rev-vdW-DF2 run on Sn2Si3 (space group No. 160) finished: formation energy = 0.16 eV per atom
DFT-LDA run on Mn3FeAl4 (space group No. 123) (remark: doubtful: it includes the strain energy of another functional's geometry) finished: formation energy = -0.24 eV per atom
r2SCAN meta-GGA run on CrIn2SbO8 (space group No. 65) finished: formation energy = -1.70 eV per atom
rev-vdW-DF2 run on Ge2STeSe2 (space group No. 8) finished: formation energy = -0.17 eV per atom